{"formula": "As₆P₁₇Sn₁₂TlZn₁₂", "sg": "#1", "xc": "r2SCANh", "net moment [μB/atom]": 0.00}
{"formula": "wurtzite GaN", "sg": "P63mc", "xc": "r2SCAN meta-GGA", "net moment [μB/atom]": 0.00}
{"formula": "CoGeTeO6", "sg": "Cm", "xc": "r2SCAN+U", "net moment [μB/atom]": 0.00}
{"formula": "GeS₃Sc₄", "sg": "#58", "xc": "r2SCAN meta-GGA", "net moment [μB/atom]": 0.00}
{"formula": "Ga₃Ge₂O₁₄Sr₃Ta", "sg": "#150", "xc": "HSE06 hybrid DFT", "net moment [μB/atom]": 0.00}
{"formula": "O₂₅Re₂Si₄V₄", "sg": "#2", "xc": "r2SCAN+rVV10", "net moment [μB/atom]": 0.00}
{"formula": "Ga₆PtRb", "sg": "#123", "xc": "r2SCAN meta-GGA", "net moment [μB/atom]": 0.00}
{"formula": "O₂₅Ti₄W₆", "sg": "#63", "xc": "r2SCAN meta-GGA", "net moment [μB/atom]": 0.00}